DFT results

HfZrCSi, (110)-oriented film, roughly 12 angstroms thick, using the ordered phase's crystallographic axes, outermost silicon atoms replaced by germanium; GGA-PBEsol; mean nearest-neighbour (NN) spacing 2.403 Å; thickness between the outermost atoms 11.17 Å; shortest interatomic distance between a substituted site and the remainder of the film 2.569 Å
tetragonal Zr3Pd5 intermetallic (#123), (110)-oriented surface, slab thickness = 12.2 Å; r²SCAN; mean nearest-neighbour (NN) spacing 2.738 Å; extent of the slab's atomic coordinates along the surface normal 9.771 Å; shortest nearest-neighbor distance 2.667 Å
Sc6Sn2Si (P-62m), (10-10) surface, 6.6 Å film; r²SCAN; mean nearest-neighbour (NN) spacing 2.855 Å; extent of the slab's atomic coordinates along the surface normal 4.785 Å; shortest nearest-neighbor distance 2.722 Å
(010)-oriented monoclinic sodium uranium oxide Na2UO3 surface (#12), slab thickness = 10.2 Å; GGA-PBEsol; mean nearest-neighbour (NN) spacing 2.207 Å; extent of the slab's atomic coordinates along the surface normal 8.481 Å; shortest nearest-neighbor distance 1.936 Å
(010)-oriented orthorhombic rubidium vanadium oxide RbVO3 surface (#57), slab thickness = 22.6 Å; r²SCAN; mean nearest-neighbour (NN) spacing 1.931 Å; extent of the slab's atomic coordinates along the surface normal 22.01 Å; shortest nearest-neighbor distance 1.632 Å
tetragonal Sc2RuZn4 intermetallic (#129), (100)-oriented surface, slab thickness = 6.7 Å; r²SCAN; mean nearest-neighbour (NN) spacing 2.527 Å; extent of the slab's atomic coordinates along the surface normal 6.026 Å; shortest nearest-neighbor distance 2.487 Å
(100)-oriented orthorhombic lanthanum manganese nitride La3Mn2N5 surface (#71), slab thickness = 3.6 Å; GGA-PBEsol (remark: not the ground state); mean nearest-neighbour (NN) spacing 2.063 Å; extent of the slab's atomic coordinates along the surface normal 4.811 Å; shortest nearest-neighbor distance 1.951 Å
TiMoSi4 (C2/m), (110) surface, 10.1 Å film; r²SCAN; mean nearest-neighbour (NN) spacing 2.450 Å; extent of the slab's atomic coordinates along the surface normal 8.979 Å; shortest nearest-neighbor distance 2.367 Å
orthorhombic Ru2Ni3Al5 intermetallic (#65), (100)-oriented surface, slab thickness = 4.1 Å; r²SCAN; mean nearest-neighbour (NN) spacing 2.489 Å; extent of the slab's atomic coordinates along the surface normal 2.166 Å; shortest nearest-neighbor distance 2.459 Å
CaRu2Ga3 (Cmcm), (110) surface, 12.1 Å film; r²SCAN; mean nearest-neighbour (NN) spacing 2.543 Å; extent of the slab's atomic coordinates along the surface normal 11.91 Å; shortest nearest-neighbor distance 2.433 Å
MoCr, (110) film, about 10 Å thick, with W for the outermost Cr; GGA-PBEsol; mean nearest-neighbour (NN) spacing 2.581 Å; thickness between the outermost atoms 8.581 Å; shortest interatomic distance between a substituted site and the remainder of the film 2.584 Å
Zr2TiAl3 (P63/mmc), (10-10) surface, 4.7 Å film; r²SCAN; mean nearest-neighbour (NN) spacing 2.738 Å; extent of the slab's atomic coordinates along the surface normal 3.291 Å; shortest nearest-neighbor distance 2.627 Å